Computed values

rhombohedral Ti7C3N4 in R3m, Zr dopant on a Ti site (site 6 of 7), dopant: Zr, 14.3% | r²SCAN | a 3.062 Å | lattice constant c 52.54 Å | mean distance between the dopant and its 6 nearest neighbours 2.267 Å | relative variation of the volume per atom 4.072 %